Calculated properties

| compound | symmetry | system | theory | result |
|---|---|---|---|---|
| Sn<sub>6</sub>AuCu<sub>3</sub> | R-3m | - | r2SCAN | ΔH<sub>f</sub> 0.03 eV/atom |
| In<sub>8</sub>CuAgNi<sub>2</sub> | P422 | - | r2SCAN | incompressibility 78 GPa |
| C10H10Cl4N2Pt | C2/m | at 1 GPa | rVV10 | lowest Γ-point phonon frequency excluding acoustic modes (imaginary reported as negative) 49.56 cm-1 |
| YGa4 | P21/m | - | PET-OMat-S (machine-learned potential) | ΔH<sub>f</sub> -0.40 eV/atom |